DFT results

| Formula | Symmetry | System | Method | Remark | E_form [eV] |
|---|---|---|---|---|---|
| InZnSc | P6_3mc | neutral scandium monovacancy, relative to the pure elements, supercell of 36 atoms | vdW-DF2 | doubtful: it includes the strain energy of another functional's geometry | 1.48 |
| ZnCdSiO4 | Cm | neutral zinc monovacancy (6-fold site), relative to the pure elements, supercell of 28 atoms | BLYP+D3 | doubtful: it includes the strain energy of another functional's geometry | 4.96 |
| In8P7As | Pmmm | neutral lithium interstitial, relative to the pure elements, supercell of 32 atoms | r2SCAN+D3(BJ) | doubtful: it includes the strain energy of another functional's geometry | -0.85 |
| Sn3In12Mg | P4/mmm | neutral tin monovacancy (site 1 of 2), relative to the pure elements, supercell of 32 atoms | LDA | doubtful: it includes the strain energy of another functional's geometry | 0.42 |
| Sr2NiCu3Si2 | P3m1 | neutral Si-on-Cu antisite (site 1 of 3), 32-atom cell, from the pure elements | PET-MAD-S 1.6 (machine-learned potential) | - | 0.05 |
| Al7Mg2Ba3 | C2/m | neutral magnesium monovacancy, relative to the pure elements, supercell of 36 atoms | MACE-MPA-0 (machine-learned potential) | - | 0.94 |
| Ge5Si3 | Pm | neutral silicon monovacancy (site 2 of 3), supercell size: 32 atoms, chemical potential limit: Ge-rich | PBEsol | - | 2.57 |
| K3HfTa2O9 | P-3m1 | neutral C interstitial, 45-atom cell, from the pure elements | PBEsol | - | -0.33 |
| AlCr3Zn2Se8 | R-3m | neutral zinc monovacancy, relative to the pure elements, supercell of 28 atoms | HSE06 | doubtful: it includes the strain energy of another functional's geometry | 3.17 |
| NbZr3HfN5 | I4mm | neutral hafnium antisite on the zirconium site (site 2 of 3), relative to the pure elements, supercell of 50 atoms | SevenNet-l3i5 (machine-learned potential) | - | -0.25 |
| AlZn2Pt | P6_3/mmc | neutral aluminum antisite on the zinc site, relative to the pure elements, supercell of 32 atoms | r2SCAN | - | -0.55 |
| Al4GaIr5 | P4/mmm | neutral gallium antisite on the iridium site (site 1 of 3), relative to the pure elements, supercell of 40 atoms | PBEsol | - | 2.62 |
| Sn2Ti2SSe7 | P1 | neutral tin monovacancy (next to 6 Se), relative to the pure elements, supercell of 36 atoms | rVV10 | - | 2.00 |
| AuPdRhZr | Pmmm | neutral gold monovacancy, relative to the pure elements, supercell of 32 atoms | MACE-MPA-0 (machine-learned potential) | - | 1.95 |
| Pt5AlSn | P4/mmm | neutral H interstitial, 28-atom cell, from the pure elements | AM05 | doubtful: it includes the strain energy of another functional's geometry | -0.19 |
| Ga3Pt4YLa2 | C222 | neutral platinum monovacancy (site 3 of 3), relative to the pure elements, supercell of 30 atoms | rev-vdW-DF2 | doubtful: it includes the strain energy of another functional's geometry | 2.32 |
| AlGa3In3As7 | P1 | neutral aluminum antisite on the arsenic site (site 5 of 7), relative to the pure elements, supercell of 28 atoms | MACE-MPA-0 (machine-learned potential) | - | 1.59 |
| VRh6Ga | P4/mmm | neutral Rh vacancy (next to 2 Ga, 8 Rh and 2 V), 32-atom cell, from the pure elements | LDA | doubtful: it includes the strain energy of another functional's geometry | 2.58 |
| Cd6HgS6Se | R3m | neutral S vacancy (site 2 of 6), 42-atom cell, from the pure elements | HSE06 | doubtful: it includes the strain energy of another functional's geometry | 2.80 |
| In8Co | P31m | neutral indium monovacancy (next to 1 Co and 8 In), supercell size: 27 atoms, chemical potential limit: In-rich | LDA | doubtful: it includes the strain energy of another functional's geometry | 0.81 |
| Zn3MgO4 | Cmmm | neutral zinc antisite on the magnesium site, relative to the pure elements, supercell of 32 atoms | AM05 | doubtful: it includes the strain energy of another functional's geometry | 2.71 |
| V3O7 | Pmmn | neutral vanadium monovacancy (8-fold site), supercell size: 40 atoms, chemical potential limit: O-rich | vdW-DF | doubtful: it includes the strain energy of another functional's geometry | -0.53 |
| Bi5InCa2 | I4/mmm | neutral indium antisite on the bismuth site (next to 8 Bi and 4 Ca), relative to the pure elements, supercell of 32 atoms | TM | doubtful: it includes the strain energy of another functional's geometry | 0.09 |
| NbTa2ZrN4 | P-6m2 | neutral nitrogen monovacancy (next to 3 Nb and 3 Ta), relative to the pure elements, supercell of 32 atoms | r2SCAN+D3(BJ)-ATM | - | 3.43 |
| CsNa2H3 | Immm | neutral H vacancy (4-fold site), 30-atom cell, from the pure elements | r2SCAN+D4 | - | 1.15 |
| SnVBaF6 | P1 | neutral fluorine monovacancy (site 5 of 6), relative to the pure elements, supercell of 27 atoms | r2SCAN | doubtful: it includes the strain energy of another functional's geometry | 5.42 |
| GaAl5N6 | P3m1 | neutral Al-on-Ga antisite, 48-atom cell, from the pure elements | AM05 | doubtful: it includes the strain energy of another functional's geometry | -1.72 |
| NbCsP2O8 | C2/m | neutral hydrogen interstitial, relative to the pure elements, supercell of 36 atoms | r2SCAN | - | 0.73 |
| Pd7Au2 | P-31m | neutral Pd-on-Au antisite, 27-atom cell, Au-rich | HSE06 | doubtful: it includes the strain energy of another functional's geometry | 0.25 |
| Al3In3PAs5 | R3 | neutral indium monovacancy, relative to the pure elements, supercell of 24 atoms | r2SCAN+D3(BJ) | doubtful: it includes the strain energy of another functional's geometry | 4.07 |
| Pt2La3Si4 | C2/m | neutral platinum monovacancy, relative to the pure elements, supercell of 27 atoms | HSE06 | doubtful: it includes the strain energy of another functional's geometry | 3.29 |
| ZnCdSeTe | I2_12_12_1 | neutral zinc monovacancy, relative to the pure elements, supercell of 32 atoms | r2SCAN+SOC | doubtful: it includes the strain energy of another functional's geometry | 2.84 |